Calculated properties

At the DFT (r2SCAN) level, O-vacancy defect near the interface of an amorphous La2O3 film on amorphous HfO2 (layer: amorphous La2O3, distance from interface 1: 0.5 Å, bonded atoms: 1 Hf + 3 La) (remark: one site in one model; shallow levels aren't counted; a lower structure may be missing) shows a stable charge state at the VBM of amorphous La2O3 of 2 e and a thermodynamically stable charge state for EF at the a-La2O3 CBM of -1 e.
At the rev-vdW-DF2 level, the reaction CHCHO* → CHCO* + H* on Rh(100) (remark: not checked against measurements) shows a ΔrE for separately adsorbed species of -0.13 eV.
At the r²SCAN+rVV10 level, polar orthorhombic (Pca21) Hf0.75Zr0.25O2 with Si on 3.12% of the cation sites (zero stress, single Hf23Zr8SiO64 SQS cell, homogeneous polarization switching with polar and spacer layers interchanged) (remark: another path to the same state is lower) shows a cell volume per cation at the saddle point of 35.09 Å3 and a calculated energy gap (at the transition state) of 5.09 eV.
At the hybrid DFT (HSE06) level, tungsten replacing zinc in Zn4SeS3 (P-43m) (atomically ordered alloy) (remark: spin-orbit coupling matters here, and is left out; less sure for a partly filled d or f shell; a charge may not be stable; the host's gap may be too narrow) shows an E(0/-) - E_VBM of 2.96 eV and an E_CBM - E(0/-) of 0.08 eV.
According to DFT (r2SCAN), O-vacancy defect near the interface of an amorphous Al2O3 film on amorphous InGaZn4O7 (0.7 Å into the amorphous Al2O3 from interface 1, total charge +2, reaction: H in the O vacancy + H on a nearby anion → the vacancy + H2) (remark: one path at one site in one model; the top is that of the reactants' approach, before the bond breaks; the reactants have a lower arrangement; not checked against measurements) has an energy barrier from the initial state to the transition state of 0.02 eV.
According to DFT (r2SCAN), nitrogen replacing carbon neighboring nitrogen in an interstitial position in 4H-silicon carbide (most favourable atomic arrangement for each defect charge) (remark: the pair may not be bound; one charge would lose its carrier to a band; not checked against measurements) has an E(2+/+) - E_VBM of -0.01 eV, a rate of change with pressure of ET − EV for the (+2/+1) level of 4 meV/GPa and a pressure coefficient of the energy separation from the (+2/+1) level up to the CBM of -1 meV/GPa.
According to DFT (PBEsol), the band of the rock of CH3 bonded to Si (mixed with the antisymmetric Si-C stretch of CH3 bonded to Si; the 3rd highest in wavenumber of 3 such; one mode per cell) at the reacting site after the step O-H* + HfCl4 → O-HfCl3* + HCl on α-cristobalite SiO2(101) with 2.4 OSiMe3 and 2.4 OH per nm² (1.6 nm² cell) (remark: not checked against measurements; one of several forms of this termination; the product may have lower forms; rough, from few k-points) has an IR band intensity per simulation cell (sum over both field directions parallel to the surface) of 8.4 km/mol.
According to DD-PBE0 on HSE06 geometries, Y on Al's site next to Zr on Al's site in wurtzite AlN (P63mc) (charge -1, spin 1, about Cs symmetry, nucleus: Al with 4 N at 1.86 to 1.94 Å, 3.31 Å from the atom with the most spin) (remark: sensitive to the k-mesh) has a ²⁷Al quadrupolar coupling constant of 5.79 MHz and a Voronoi spin population of the atom of 0.007 electrons.
According to rev-vdW-DF2, one S dopant at a first-layer Mo lattice site of the Mo(111) slab (remark: this method missed its lab check on pure metals) has a reaction energy for substituting S for Mo, consuming H2S(g) and releasing H2(g) and Mo(s) of -2.33 eV and a segregation energy ΔE_seg referenced to a like site 5.2 Å beneath the surface (negative values favour this site) of -3.58 eV.
At the PBEsol on r²SCAN geometries level, Ir impurity in molybdenum phosphide (P-6m2) (Δμi ≤ 0 and vacancy E_f ≥ 0 as the only bounds on the rich limits, no limits from other compounds) (remark: not checked against measurements) shows an activation energy for interstitial diffusion at equilibrium under Mo-rich conditions, referenced to the most stable site of 5.80 eV and an activation energy for interstitial diffusion at equilibrium under P-rich conditions, referenced to the most stable site of 7.32 eV.
At the r²SCAN+rVV10//rev-vdW-DF2 level, the dissociation of Al(CH3)3* into Al(CH3)2* and CH3* on the Al-terminated RuAl(100) slab precovered by CH3 at 6.5 per nm² (slab cell with a surface area of 1.07 nm²) (remark: the same calculation in rev-vdW-DF2 missed its lab check on clean surfaces' barriers; the layer rearranges into a higher form than its reference, and a lower one may exist; an adsorbed state may be short-lived; only an estimate, as no saddle converged) shows an activation energy of the reverse reaction from the separately adsorbed products of 0.79 eV.
At the PBE0-D3(BJ)/SMD//B3LYP-D4 level, the transformation of H2O plus Ge(OH)(OGeH3)3 into GeH3(OH) plus Ge(OH)2(OGeH3)2 under aqueous conditions (undissociated species, c = 1 mol/L, pure H2O as implicit solvent only) (remark: checked against only a few measurements) shows a free energy of reaction ΔGr (T = 25 °C) of -1.8 kJ mol⁻¹.
According to r²SCAN with HSE06 band edges, silicon in an interstitial position in AlInP2 (P-4m2) (remark: a lower state may be missing; an unsure finite-size correction; a charge may not be stable) has an E(3+/2+) - E_VBM of 0.32 eV and an E_CBM - E(3+/2+) of 1.95 eV.
According to r²SCAN+rVV10, tungsten in an interstitial position in cristobalite-like germanium diselenide (I-42d) has a Bader charge of the W atom in charge state +3 of 1.32 e, a Bader charge of the W atom in charge state +2 of 1.21 e, a Bader charge of the W atom in charge state +1 of 1.14 e, a Bader charge of the W atom in charge state 0 of 1.08 e, a Bader charge of the W atom in charge state -1 of 0.96 e and a Bader charge of the W atom in charge state -2 of 1.12 e.
According to r²SCAN molecular dynamics, the recoil ejection of F from the surface of initially bare cubic TaN(100), then modified (added F: 1.3 per nm²) (primary knock-on atom F in the topmost position, 1 F–Ta bond to the slab, directed along the normal toward vacuum, 0.77 nm² cell, 0 K) (remark: not checked against measurements; the fragment may still share charge with the slab where its flight was stopped) has a recoil ejection threshold of 6.11 eV and a threshold recoil energy divided by the unrelaxed removal energy of 0.99.
At the optB88-vdW on rev-vdW-DF2 geometries level, an ordered monolayer of the carboxylic acid C9H18O2 (R-COOH → RCOO* + H*, R = octyl, H* on a surface anion) on clean rutile TiO2(110) (1-molecule cell, 2.61 molecules/nm²) (remark: this kind of calculation missed its lab check; sensitive to the slab's thickness; such changes were mostly too negative) shows a work function change upon coating (vacuum level shift, no band bending) of -1.42 eV.
According to DFT (r2SCAN), a Zn atom (neighbours O at 1.83, 2.02, 2.07 and 2.07 Å; nearest metal Zn at 2.60 Å; 2.44 Å from the defect) at interstitial H (charge +1; as a hydroxyl; nearest metals Zn at 2.4 Å, Zn at 2.4 Å, Zn at 2.5 Å, Zn at 2.7 Å and In at 2.7 Å) in amorphous In-Ga-Zn-O (In:Ga:Zn = 1:1:4) (remark: such values missed their lab check; a learned potential made the glass; the sign means little, as η is near 1) has a zinc-67 quadrupolar coupling C_Q of 28.8 MHz and an electric field gradient asymmetry parameter of 0.96.
At the RPBE//r²SCAN+rVV10 level, the reaction Sb(CH3)3(g) → Sb(CH3)2* + CH3* (dissociative adsorption; Sb(CH3)2 goes to the P atom and CH3 to the In atom) at two bonded surface atoms (bare In and bare P) on clean InP(110) (1.47 nm² cell) (remark: not checked against measurements) shows a binding energy of the reactant to the surface (negative if bound) of -0.21 eV and a product energy relative to the isolated reactants of -0.12 eV.
At the r²SCAN+rVV10 level, a single Ga adatom on monolayer h-BN (remark: this method missed its lab check on metal adatoms) shows an adsorption energy relative to the free atom (negative = bound) of -0.323 eV.
According to r²SCAN+rVV10, a surface Al atom (bonded to 6 O; 1.6 Å below the adsorbate-free surface's top heavy atom) beside reacted HF (split into F (on Al) and H (on O)) on Al2O3(1-102) (α phase, hydroxylated, terminal OH: 4.1 nm⁻², bridging OH: 4.1 nm⁻²) (0.82 nm⁻² coverage) (remark: other products may be lower) has a smallest bonded Al–O distance of 1.78 Å and a d_max(Al–O) of 2.03 Å.
At the optB88-vdW//rev-vdW-DF2 level, the SiH3N(CH3)2* → SiH2N(CH3)2* + H* step on Si-terminated CoSi2(111) at a 1,4-diisopropyl-1,4-diazabutadiene (iPr-dad) precoverage of 0.7 nm⁻² (1.49 nm² cell, iPr-dad: 1,4-diisopropyl-1,4-diazabutadiene) (remark: the same calculation in rev-vdW-DF2 missed its lab check on clean surfaces' barriers; any barrier to entering the layer is left out; the saddle is mainly another motion than the bond's breaking) shows a saddle-point energy with respect to the gaseous reactant of -0.47 eV.
According to DFT (r2SCAN), fluorine replacing oxygen neighboring nitrogen replacing oxygen in cubic scandium oxide (Ia-3) (most favourable atomic arrangement for each defect charge) (remark: the supercell may bias an open shell's anisotropy; not checked against measurements) has a P_min (q = -1, EF at VBM), lowest principal value of the elastic dipole tensor Pij (P > 0 for expansion) of 5.7 eV, a middle of the three eigenvalues of the elastic dipole P, charge state q = -1, Fermi level pinned at the VBM, P > 0 for expansion of 7.4 eV and a largest principal elastic dipole component, q = -1, Fermi level referenced to and set at the VBM (positive sign for lattice dilation) of 9.4 eV.
At the DFT (r2SCAN) level, interstitially incorporated Ir in amorphous TiO2 (q = +3, cell-to-cell mean) (remark: not checked against measurements; a learned potential made the glass) shows a migration barrier over 10 Å from the lowest-energy site of 3.27 eV.
At the r²SCAN on r²SCAN+rVV10 geometries level, one Ar atom in vitreous As2Se3 (at the minimum-energy site of one simulation cell, centre 2.69 Å from the closest atom of the guest-free glass, closest contact Ar···Se = 3.35 Å) (remark: not checked against measurements; a learned potential made the glass) shows a dissolution energy (referenced to the free gas, negative if favorable) of 0.25 eV.